First-principles data

Ar solute atom at the [11̄0]-axis Σ3 symmetric tilt CSL boundary on the (111) plane of bcc Mo (1 solute atom per 0.69 nm²) was studied in RPBE (remark: only its sign in r2SCAN was checked against measurements), where its Rice-Wang change in the work of separation per solute atom (negative if embrittling) (solute left where the cleavage finds it) equals -5.15 eV.
C substituting for Si at the coincidence interface of tetragonal MoSi₂(110) with N-terminated WC-type TaN(0001) (interfacial solute density of one atom per 0.71 nm², 4:9 surface cells in coincidence at 0.1°, TaN side strained by 2.8% and 2.5%) was studied in RPBE (remark: the same calculation in r2SCAN missed its lab check; an idealized interface, with no sites tried inside the TaN; the fracture surfaces are metastable), where its Rice-Wang change in the work of separation per solute atom (negative if embrittling) (solute on the MoSi2 fracture surface) equals -1.72 eV.
Within r²SCAN, ruthenium substituting for copper at the coincidence interface between Al-terminated θ-CuAl₂(001) and Ta-terminated WC-type TaN(0001) (interfacial solute density of one atom per 1.08 nm², 3:15 surface cells in coincidence at 15°, TaN side strained by 0.1% and -3.7%) (remark: this method missed its lab check; an idealized interface, with no sites tried inside the TaN; the host has moments that may be an artifact; the conductor would break within itself first; the fracture surfaces are metastable) is found to have a Rice-Wang change in the work of separation per solute atom (negative if embrittling) (solute on the CuAl2 fracture surface) of -0.17 eV and a change in the work of separation per area (solute on the CuAl2 fracture surface) of -0.03 J/m².
Within PBEsol, Zn substituting for Ru at the Σ3 (111)[1-10] symmetric tilt grain boundary in CsCl-type RuAl (one solute atom per 0.62 nm²) (remark: not checked against measurements; a lower, rearranged form isn't counted; the fracture surfaces are metastable) is found to have a Rice-Wang change in the work of separation per solute atom (negative if embrittling) (solute at its most stable site on either fracture surface) of -1.95 eV.
Within PBEsol, Ga segregant at the N-terminated Mo(110)/TiN(111) coincidence interface (interfacial solute density of one atom per 0.98 nm², 14:13 surface cells in coincidence at 0.8°, TiN side strained by 0.2% and -2.7%) (remark: the same calculation in r2SCAN missed its lab check; an idealized interface, with no sites tried inside the TiN; the fracture surfaces are metastable) is found to have a Rice-Wang change in the work of separation per solute atom (negative if embrittling) (solute on the Mo fracture surface) of -1.29 eV.
Zn segregant at the Σ11 (113)[11̄0] STGB in fcc Al (1 solute atom per 0.93 nm²) was studied in r²SCAN (remark: only its sign was checked against measurements), where its Rice-Wang change in the work of separation per solute atom (negative if embrittling) (solute at its most stable site on either fracture surface) equals -0.10 eV and its change in the work of separation per area (solute at its most stable site on either fracture surface) equals -0.02 J/m².
Within PBEsol, Cu substituting for Si at the coincidence interface of tetragonal MoSi2(110) with O-terminated α-quartz SiO2(0001) (one solute atom per 1.59 nm², matched at 9:7 surface cells, rotated by 19°, SiO2 strained by 4.4% and 4%) (remark: the same calculation in r2SCAN missed its lab check; an idealized interface, with no sites tried inside the SiO2; the partner has distorted; the fracture surfaces are metastable; the conductor would break within itself first; the bare oxygen-rich face may have a lower form) is found to have a Rice-Wang change in the work of separation per solute atom (negative if embrittling) (solute on the MoSi2 fracture surface) of -1.05 eV.
Within r²SCAN, Ru segregated to the coincidence interface between Mo(110) and N-terminated wurtzite AlN(0001̄) (interfacial solute density of one atom per 0.84 nm², 6:5 surface cells in coincidence at 19.5°, AlN side strained by 1.4% and -0.6%) (remark: this method missed its lab check; an idealized interface, with no sites tried inside the AlN) is found to have a Rice-Wang change in the work of separation per solute atom (negative if embrittling) (solute on the Mo fracture surface) of 0.02 eV and a change in the work of separation per area (solute on the Mo fracture surface) of 0.00 J/m².
Within r²SCAN, Mo-for-Cu substitution at the (112)[11̄0] symmetric tilt grain boundary in the θ phase CuAl₂ (1 solute atom per 0.83 nm²) (remark: not checked against measurements; the fracture surfaces are metastable) is found to have a Rice-Wang change in the work of separation per solute atom (negative if embrittling) (solute left where the cleavage finds it) of 1.05 eV, a change in the work of separation per area (solute left where the cleavage finds it) of 0.20 J/m² and a free-surface segregation energy from a substitutional site in bulk CuAl2 (negative if bound) (solute left where the cleavage finds it) of -0.12 eV.
Bi at the coincidence interface of Cu(111) with Al-terminated wurtzite AlN(0001) (one solute atom per 0.72 nm², matched at 13:9 surface cells, rotated by 13.9°, AlN strained by -2.2% and -2.2%) was studied in RPBE (remark: the same calculation in r2SCAN missed its lab check; an idealized interface, with no sites tried inside the AlN; the conductor would break within itself first), where its Rice-Wang change in the work of separation per solute atom (negative if embrittling) (solute on the Cu fracture surface) equals -1.45 eV.
Zn at the Mo(110)/β-Si₃N₄(0001) coincidence interface (interfacial solute density of one atom per 1.05 nm², 15:2 surface cells in coincidence at 19.5°, Si₃N₄ side strained by 3.6% and 1.5%) was studied in r²SCAN (remark: this method missed its lab check; an idealized interface, with no sites tried inside the Si3N4; the fracture surfaces are metastable; the parted face has a broken bond, near which the guest sits; includes a transfer of charge that parted faces wouldn't have), where its Rice-Wang change in the work of separation per solute atom (negative if embrittling) (solute on the Si3N4 fracture surface) equals -1.59 eV and its change in the work of separation per area (solute on the Si3N4 fracture surface) equals -0.24 J/m².
W at the coincidence interface of Cu(111) with β-Si3N4(0001) (one solute atom per 0.50 nm², matched at 9:1 surface cells, rotated by 0°, Si3N4 strained by -0.3% and -0.3%) was studied in r²SCAN (remark: this method missed its lab check; an idealized interface, with no sites tried inside the Si3N4; the fracture surfaces are metastable; the conductor would break within itself first; holds only for this coverage, as the guest rebuilds the face; includes a transfer of charge that parted faces wouldn't have), where its Rice-Wang change in the work of separation per solute atom (negative if embrittling) (solute on the Si3N4 fracture surface) equals -0.88 eV and its change in the work of separation per area (solute on the Si3N4 fracture surface) equals -0.28 J/m².